Crystal, Symmetry, Case, Method, Remark, Result
Co4B6O13, I-43m, "iron on the cobalt site, substitution level 1/8", r²SCAN, not the ground state, net spin magnetic moment per cell 25 Bohr magnetons; largest local magnetic moment (spin contribution) 3.493 Bohr magnetons
Mg3CuAl3Ge2, P31m, "neutral Mg interstitial, 27-atom cell", PBEsol, -, density of states within about 0.4 eV of the Fermi energy 0.278 states/eV per atom
Sr2PdAuIn4, Amm2, "platinum on the palladium site, substitution level 1/4", r²SCAN, -, "lattice constant a 7.863 Å; unit-cell parameter b 4.565 Å; c 11.24 Å; doped-site bond distance d_avg, averaged over the 9 nearest neighbours 2.977 Å; lattice volume change on a per-atom basis -0.118 %"
(10-10)-oriented Sc6RuP2 surface, P-62m, d_slab = 18.5 Å, HSEsol+SOC, -, density of states within about 0.2 eV of the Fermi energy 0.657 states/eV per atom